Calculated properties

crystal, symmetry, system, functional, remark, result
Rh2NpGe2(100), I4/mmm, 4.0 Å film, DFT (LDA), -, total magnetic moment per atom 0.7 Bohr magnetons per atom
RuTl2Cl2Br4(110), C2/m, 11.3 Å film, hybrid DFT (HSE06), -, calculated bandgap energy 1.2 eV
Co2V13Ti, Cm, close pair, DFT (r2SCAN), -, electronic DOS in a window of about ±0.4 eV centered on the Fermi energy 1.252 states/eV per atom
Ir4WTa3, Pmmm, "Cu-for-Ir substitution (next to 4 Ir and 8 Ta), 1 in 16", MACE-MPA-0 (machine-learned potential), -, substitution energy 1.4 eV
Cd4SSe3, C2/m, "neutral Se vacancy (site 1 of 2), 32-atom cell, from the pure elements", hybrid DFT (HSE06), doubtful: it includes the strain energy of another functional's geometry, defect formation energy 2.2 eV
V6HfP4, P-6m2, "neutral Hf-on-vanadium antisite (4-fold site), 33-atom cell", HSE12s, -, electronic DOS in a window of about ±0.4 eV centered on the Fermi energy 0.557 states/eV per atom
KB2SbO6, R-3, "P-for-Sb substitution, 1 in 4", rMS-RPBEl, -, calculated maximum gap around the Fermi energy 4.175 eV; calculated HOMO-LUMO gap 4.175 eV
Nb3LiO8, Cm, "Pb-for-Li substitution, 1 in 4", DD-RSH-CAM, doubtful, net spin magnetic moment per cell 0.500 Bohr magnetons; max. atomic spin moment ms 0.076 Bohr magnetons
D019 InNi3(0001), -, 6.2 Å film, optB88-vdW, doubtful: it includes the strain energy of another functional's geometry, γ_surf 1.7 J/m^2
Ti2ZrHfSi8, Pm, "neutral Ti vacancy defect (site 2 of 2), 24-atom cell", optB88-vdW, -, electronic DOS in a window of about ±0.4 eV centered on the Fermi energy 0.302 states/eV per atom
AlRuCrHf, F-43m, -, mBEEF, doubtful: it includes the strain energy of another functional's geometry, formation energy from the elements -0.6 eV atom⁻¹
AgCaBa4(110), P4/mmm, 5.8 Å film, HISS, doubtful: it includes the strain energy of another functional's geometry, γ_surf 0.3 J/m^2